Simulation summary

- vitreous Ta2O5, reaction Ta-O + CH3OH → Ta-OCH3 + H-O of one molecule with one Ta-O bond, at one 1.9 Å bond picked for a low transition state, with the attacked Ta bonded to 6 O, and the leaving O to 2 Ta at an angle of 130° to the bond, in the product: r²SCAN+rVV10 (remark: a learned potential made the glass; other bonds change too; the attacked bond doesn't fully break) interatomic distance from the attacked Ta center to the leaving-group O 2.12 angstrom, interatomic distance from the attacked Ta center to the O of the reacting molecule 2.12 angstrom, d(O_molecule–H_transferred) 3.34 angstrom, distance of the transferred hydrogen atom from the leaving oxygen atom 0.98 angstrom